Computed values

## Ga2GeSb [P-3m1, trigonal]
r²SCAN+rVV10 results
formation energy from the elements: 0.05 eV atom⁻¹

## CrTi3N4 [Pm-3m]
r2SCAN meta-GGA results
formation energy from the elements: -1.65 eV atom⁻¹